First-principles data

compound	space group	system	theory	mass-weighted displacement ΔQ between charge states +2 and +1 [amu^½ Å]	maximum displacement of any atom between the q = +2 and q = +1 geometries [Å]
monoclinic HfO2	P21/c, monoclinic	interstitial N atom, spin state with total moment 1 μB for defect charge +2 and 0 μB for defect charge +1	HSE06	3.57	0.43